DFT results

formula; space group; case; functional; remark; result
SmCoSb2; P4/nmm; -; PBEsol; -; "lattice constant a 4.279 Å; unit-cell parameter c 9.768 Å; crystallographic density D_x 8.409 g/cc; average nearest-neighbour interatomic distance 2.812 Å; minimum distance between any two atoms 2.512 Å"
Ti-Al compound Ti₂Al; I4/mmm; Zn(Al) center, 1 out of 9; r2SCAN; -; energy of substitution 0.30 eV
4H-silicon carbide; -; Au(Si) center (site 2 of 2), 1 out of 16; LAK; doubtful: it includes the strain energy of another functional's geometry; energy of substitution 6.50 eV
K5AuCl4; C2/m; (010) surface, 6.7 Å film; r2SCAN; -; valence band maximum below the vacuum level 4.85 eV
yttrium gold silicide Y₃Au₄Si₄; Immm; Ag(Au) center (3-fold site), doped with 25% silver; HISS; -; average DOS within approximately ±0.4 eV of the Fermi level 0.279 states/eV per atom
In₆AlAs₂Sb₅; Cm; -; r2SCAN; -; "lattice constant a 7.814 Å; unit-cell parameter b 4.512 Å; unit-cell parameter c 25.87 Å"
Heusler LiNi₂Ge; -; Pt(Ni) center, 1 out of 16; PBEsol; -; energy of substitution -0.30 eV
Ti3MoGa2; P4/mmm; -; r2SCAN; -; computed energy band gap 0.00 eV
scandium sulfide Sc₂S; P4/nmm; (101)-oriented surface, t_film = 10.1 Å; HSE06; -; computed energy band gap 0.00 eV
RuNiCuAl2; I4mm; -; PET-OMat-S (machine-learned potential); -; bulk elastic modulus 162 GPa
CoCu6Al3; P3m1; -; HSEsol; -; "average DOS within approximately ±0.4 eV of the Fermi level 0.241 states/eV per atom; spin polarization P close to the Fermi level -8.50 %; largest local spin magnetic moment μ_spin 1.720 Bohr magnetons"
LiBeN; P21/c; (001) surface, 4.7 Å film; r2SCAN+D3(BJ)-ATM; -; valence band maximum below the vacuum level 5.06 eV